Calculated properties

a learned potential, quasi-harmonic to first order, on a structure that the potential relaxed and DFT didn't predicts that Cu3Si5P8 (space group C2) has a mean linear thermal expansion at 300 K by a learned potential of 4.6 10⁻⁶/K, a mean linear thermal expansion from 300 to 1000 K by a learned potential of 5.7 10⁻⁶/K, a mean Grüneisen parameter at 300 K by a learned potential of 0.76 and a thermal pressure coefficient at 300 K by a learned potential of 1.45 MPa/K.